Simulation summary

| Crystal | Symmetry | System | Theory | Remark | Result |
|---|---|---|---|---|---|
| amorphous InGaZnO4 | - | Zn atom (neighbours O at 1.95, 1.97 and 2.00 Å; H at 1.63 Å; nearest metal Ga at 2.83 Å; 1.63 Å from the defect) at an O vacancy holding two H (charge 0; as two H on metals; the missing O was bonded to 1 In, 1 Ga and 1 Zn; nearest metals Ga at 1.8 Å, Zn at 2.2 Å, In at 2.3 Å, Zn at 2.8 Å and Ga at 3.6 Å) | LAK ΔSCF on r2SCAN geometries | not checked against measurements; a learned potential made the glass; includes a lasting rearrangement of the glass | ΔBE(Zn 2p) relative to the Zn mean in the defect-free film 0.17 eV |
| Hf(NEtMe)4 adsorbed on bare α-quartz SiO2(0001), closed by siloxane bridges | - | not dissociated, surface concentration 0.70E14 cm-2 | r2SCAN+rVV10 | - | E_def,surf 0.00 eV; adsorbate distortion energy 0.05 eV; interaction energy between the distorted adsorbate and distorted surface -0.75 eV; nonlocal dispersion contribution to the adsorption energy -0.60 eV |
| polar Pca2₁ Hf0.5Zr0.5O2 with cation-site fractions of 12.5% Ga and 12.5% Ta | - | zero external stress, random alloy modelled by one Hf12Zr12Ga4Ta4O64 SQS | r2SCAN+rVV10 | not checked against measurements | average high-frequency dielectric constant ε_∞ 4.92 |
| reaction Ni(iPr-dad)2(g) + SiH3N(CH3)2(g) → NiSi(s) + CH3NCH2(g) + 10/3 CH3CCH(g) + 2 CH3CN(g) + 2 HCN(g) + 22/3 H2(g) | - | iPr-dad: 1,4-diisopropyl-1,4-diazabutadiene | ωB97M(2) with measured sublimation enthalpies and rev-vdW-DF2's formation energy of the solid | the same calculation in ωB97M-V missed its lab check | enthalpy of reaction at 298 K 11.25 eV |
| gas-phase dissociation TaMe3 → TaMe2 + CH3 | - | - | PBE0-D3(BJ)//ωB97X-D3(BJ) | not checked against measurements; a ground state's spin is unsure | 0 K bond dissociation energy 3.11 eV |
| Ga0.75Sc0.25N with 2.08% cation-site Lu doping in the layered-hexagonal (h-BN-type) phase, layers held planar | - | zero external stress, random alloy modelled by one Ga35Sc12LuN48 SQS | r2SCAN+rVV10 | not checked against measurements | a lattice parameter 3.427 Å; lattice constant c 4.570 Å |
| interstitial O2 in amorphous In-Zn-O (In:Zn = 5:1) | - | - | DFT (r2SCAN) | a learned potential made the glass; not checked against measurements, and a related check on crystals missed | std. dev. of the (0/-2) CTL over sites bordering voids 0.18 eV; std. dev. of the (0/-1) CTL over sites bordering voids 0.26 eV; std. dev. of the (-1/-2) CTL over sites bordering voids 0.21 eV |
| bare α-Al2O3 (0001) substrate | - | surface Al atom (bonded to 3 O, and to F of the adsorbate; 0.6 Å above the adsorbate-free surface's top heavy atom) beside intact adsorbed WF6, adsorbed at a surface density of 0.73 × 10¹⁴ per cm² | HSE06 ΔSCF on r2SCAN+rVV10 geometries | its lab check passed, but had no case like this; partly dissociated, with a bond stretched by over 18%; at best metastable, as a reacted form is lower; a bond of the surface opens | XPS chemical shift of Al 2p3/2 from the substrate component 0.86 eV |
| w-Al0.83Sc0.17N:In with In at 4.17% of cation sites | - | zero external stress, random alloy modelled by one Al38Sc8In2N48 SQS | hybrid DFT (HSE06) | the same calculation in r2SCAN+rVV10 missed its lab check | thickness-extensional coupling factor squared, k_t² 11.2 % |
| w-GaN:Lu with Lu at 8.33% of cation sites | - | (0001) epitaxial film, +2% biaxial strain, alloy modeled by one Ga44Lu4N48 SQS | r2SCAN+rVV10 | not checked against measurements | a lattice parameter 3.286 Å; lattice constant c 5.138 Å |
| Ru(0001), with a quarter layer of O in hcp hollows (2×2) | - | Cl atom (bonded to Ti) of intact adsorbed TiCl4, coverage 0.99 per nm² | RPBE ΔSCF on r2SCAN+rVV10 geometries | its lab check passed, but had no case like this; partly dissociated, with a bond stretched by over 18%; at best metastable, as a reacted form is lower; a bond of the surface opens | Cl 2p3/2 XPS peak position on a Fermi-referenced binding-energy scale calibrated with one measured line 197.85 eV |
| the reaction CH2CHCH(CH2)O* → CH2CHCHCH2* + O* on Ir(111) | - | - | harmonic transition-state theory on r2SCAN+rVV10//rev-vdW-DF2 | the same calculation in rev-vdW-DF2 missed its lab check on barriers | base-10 logarithm of the forward reaction rate constant in s⁻¹ at 200 °C 2.6; base-10 logarithm of the forward reaction rate constant in s⁻¹ at 300 °C 4.5; base-10 logarithm of the forward reaction rate constant in s⁻¹ at 400 °C 5.8; log10(k_rev/s⁻¹) at 300 °C, per site at unit coverages -0.3 |
| amorphous In-Ga-Zn oxide (In:Ga:Zn = 2:1:1) | - | Zn atom (neighbours O at 1.92, 1.93 and 2.19 Å; H at 1.63 and 1.68 Å; nearest metal Zn at 2.80 Å; 1.63 Å from the defect) at an O vacancy holding two H (charge +1; as two H on metals; the missing O was bonded to 1 In, 1 Ga and 1 Zn; nearest metals Zn at 1.7 Å, Ga at 2.0 Å, In at 2.3 Å, Ga at 2.8 Å and Zn at 3.6 Å) | LAK on r2SCAN geometries | a learned potential made the glass; the structure isn't a minimum in HSE06; this form is never the stable one in HSE06 | s-orbital spin population in the atom's PAW sphere -0.010 electrons; l = 1 projected spin population in the atom's PAW augmentation sphere 0.002 electrons; d contribution to the atomic spin moment inside the PAW sphere 0.089 electrons |
| gallium zinc oxide (amorphous, 5 Ga per 1 Zn) | - | Ga atom (with a share of the trapped electrons; neighbours O at 1.88, 1.93 and 1.94 Å; nearest metal Ga at 2.47 Å; 2.36 Å from the defect) at interstitial H (charge -1; as a hydroxyl; nearest metals Ga at 2.4 Å, Ga at 2.4 Å, Zn at 2.9 Å, Ga at 2.9 Å and Ga at 3.3 Å) | r2SCAN ΔSCF | not checked against measurements; a learned potential made the glass; metals trap two of the electrons, and in HSE06 such forms are almost never as stable as charge +1; without the cell's charged background, about 0.2 eV higher per unit of positive charge | ΔBE(Ga 2p) relative to the Ga mean in the defect-free film -0.25 eV |
| polar orthorhombic (Pca21) Hf0.5Zr0.5O2 | - | (101) film at -1% biaxial strain, one quasi-random Hf16Zr16O64 cell | r2SCAN+rVV10 | not checked against measurements | a lattice parameter 5.248 Å; b-axis lattice parameter 4.989 Å; lattice constant c 5.058 Å |
| In | I4/mmm | - | RPBE | not checked against measurements | A_FS (sum of spin-up and spin-down) 38.1 Å⁻²; average Fermi velocity 15.1 ×10⁵ m/s; DOS at E_F 0.475 states/(eV atom) |
| dissociation of adsorbed HF into F* and H* on Rh(111) at a F precoverage of 13.9 nm⁻² | - | lateral cell area: 1.01 nm² | rev-vdW-DF2 | this method missed its lab check on clean surfaces' barriers; an adsorbed atom has sunk below the surface; the products may have a lower form, or attract; the top lies below the separated reactants or products | reverse barrier referenced to the products adsorbed separately -0.07 eV |
| titanium(III) phosphide | #194 | r2SCAN-relaxed structure | LAK | - | ballistic-limit conductance per cross-sectional area, current crossing the (0001) plane 0.268 ×10¹⁵ S/m²; ballistic-limit conductance per cross-sectional area, current crossing the (10-10) plane 0.355 ×10¹⁵ S/m²; ballistic-limit conductance per cross-sectional area, current crossing the (11-20) plane 0.367 ×10¹⁵ S/m²; ballistic-limit conductance per cross-sectional area, current crossing the (10-11) plane 0.353 ×10¹⁵ S/m² |
| stack of SiO2 on Si3N4 (model 2) | - | the stack's interface 2 | TASK | one small model of the interface; the same calculation in HSE06 missed its lab check | VB offset (positive when the VBM of a-Si3N4 lies above that of a-SiO2) 2.60 eV; CBO, CBM of a-SiO2 minus CBM of a-Si3N4 1.39 eV |
| Pt(PF3)4 adsorbed on Si-terminated PtSi(011) (axes b < a < c) | - | - | r2SCAN+rVV10//rev-vdW-DF2 | the same calculation in rev-vdW-DF2 missed its lab check | ΔE_ads (negative for stable adsorption) -0.66 eV; E_f (vs. Pt(s), HF(g), PH3(g), H2(g)) -8.75 eV |
| HCl on the hydroxylated (0001) surface of hexagonal La2O3 carrying 10.0 OH groups per nm² | - | not dissociated, surface concentration 0.83E14 cm-2 | r2SCAN+rVV10 | one of several forms of this termination; the surface is metastable, as it has a lower form; at best metastable, as a reacted form is lower in r2SCAN+rVV10 | minimum non-bonding separation of adsorbate Cl from surface La 4.32 Å; largest adsorption-induced change in Cl-H bond length 0.005 Å |
| aluminium nitride | - | N on the Al site, charge +3, spin 1/2, about Cs symmetry, nucleus: Al with 4 N at 1.87 to 1.91 Å, 1.91 Å from the atom with the most spin | hybrid DFT (HSE06) | - | ²⁷Al nuclear quadrupole coupling constant (NQCC) 5.63 MHz; EFG asymmetry parameter η 0.46; integrated spin magnetization in the atom's Voronoi volume 0.002 electrons; s-orbital spin population in the atom's PAW sphere -0.003 electrons; local p-channel spin population (PAW-sphere projection) -0.005 electrons; integrated d spin density inside the atomic PAW sphere 0.004 electrons |
| wurtzite polymorph of GaN with As substituting for 2.08 of every 100 anions | - | no applied stress or strain, modeled with a Ga48N47As cell | hybrid DFT (HSE06) | the same calculation in r2SCAN+rVV10 missed its lab check | ε_∞,⊥ 5.22; high-frequency relative permittivity ε_∞ along c 5.38 |
| bulk GaAs (F-43m) in which 3.12% of the gallium sites are occupied by tin (impurity density 6.9×10²⁰ cm⁻³) | - | non-SOC calculation, ordered array of neutral impurities, host at its undoped r2SCAN lattice constants | HSE06 on r2SCAN geometries | this method missed its lab check | absorption-edge blueshift of the pristine host in the rigid-band approximation (RBA) at equivalent electron doping 0.795 eV; m*_opt (undoped host, rigid bands, same electron concentration) 0.196 m_0; unscreened plasmon energy of the undoped host at matched electron density in the rigid-band approximation (RBA) 2.20 eV |
| gaseous Sc(OH)3 | - | - | PBE0-D3(BJ) | - | permanent electric dipole moment 0.00 D; energy of the highest-lying occupied molecular orbital -8.27 eV; calculated HOMO–LUMO gap 6.87 eV; ZPE correction to the electronic energy 98.0 kJ mol⁻¹; standard molar entropy at 298 K 341 J/(mol K); harmonic frequency of the mode with the highest IR intensity 732 cm^-1 |
| H-terminated Si0.5Ge0.5(100)-(2×1) (one H per dimer atom) after addition of 4.9 HCl per nm² | - | recoil ejection of SiCl3 from the surface, single trajectory, recoil energy 3.918 eV, whole SiCl3 group kicked along the outward surface normal, 1 Si–Ge bond to the surface, group's Si atom 1.18 Å below the topmost atom, 1.22 nm² cell, 0 K | r2SCAN molecular dynamics | - | F_restoring on SiCl3 at t = 22.79 fs 1.88 eV/Å; F_restoring on SiCl3 at t = 46.99 fs 1.93 eV/Å; F_restoring on SiCl3 at t = 77.79 fs 1.81 eV/Å; F_restoring on SiCl3 at t = 121.79 fs 1.47 eV/Å; F_restoring on SiCl3 at t = 200.99 fs 0.50 eV/Å |
| a-Si3N4 with 4.3 NH2/nm² and 4.3 NH/nm² | - | reaction NMe3 → C3H9N* (in which the surface's N-Si bond parts; NMe3 = trimethylamine), A = 1.16 nm², P = 10 Pa | transition-state theory on ωB97M-V//r2SCAN+rVV10 | r2SCAN+rVV10 missed its lab check on sticking probabilities; its edge-sharing tetrahedra may be unusually reactive; one patch of a glass that a learned potential made; the slab has a lower form | Arrhenius activation energy of the surface reaction starting from the adsorbed state at 250 °C 1.28 eV; log10(k/s⁻¹) from the adsorbed state at 250 °C -1.1; log10(forward TOF / s⁻¹) at 250 °C, without the back reaction -7.8 |
| gaseous MoClBr | - | name: bromochloromolybdenum | r2SCAN-D4//ωB97X-D3(BJ) | not checked against measurements | vertical ionization energy 8.53 eV; AIE 8.41 eV; vertical electron affinity (VEA) 1.80 eV; adiabatic EA 2.44 eV; vertical detachment energy (VDE) of the anion 2.75 eV |
| polar Pca2₁ HfO2 containing Sr on 6.25% of cation sites together with compensating O-site vacancies on 3.12% of O sites | - | (111) epitaxial film, +2% biaxial strain, alloy modeled by one Hf30Sr2O62 SQS | r2SCAN+rVV10 | the polar phase is strongly distorted | effective number of nearest neighbors of Sr 6.8; mean bond distance of Sr to its bonded neighbours 2.498 Å; effective number of nearest neighbors of Hf 6.4; mean bond distance of Hf to its bonded neighbours 2.128 Å; effective number of nearest neighbors of O 3.3; mean bond distance of O to its bonded neighbours 2.133 Å |
| Ni(111) with adsorbed CH3C(O)NC | - | - | RPBE//rev-vdW-DF2 | the same calculation in rev-vdW-DF2 missed its lab check | formation energy referenced to gas-phase CH4, NH3, H2O and H2 4.79 eV |
| Al(111) with 0.9 Br per nm² on its terrace | - | etch step *Al + *Br → AlBr(g) (the Al is an adatom, and takes Br from the terrace), 1.10 nm² cell | RPBE//r2SCAN+rVV10 | not checked against measurements; the saddle may be that of another motion | activation energy referenced to the starting configuration of the path 0.02 eV; reverse activation barrier relative to the adsorbed products 0.20 eV; largest cumulative energy rise from any state to a later one on the reaction and desorption pathway 0.76 eV |
| uncharged aqueous species [Hf(NCS)(OH)3(H2O)2] | - | octahedral, singlet, ligand bound by 1 N; ligand, in any protonation state: thiocyanate | ωB97M-V/SMD//B3LYP-D4 with 12 explicit outer waters | - | sum of IAO charges on the outer-shell water molecules 0.02 e |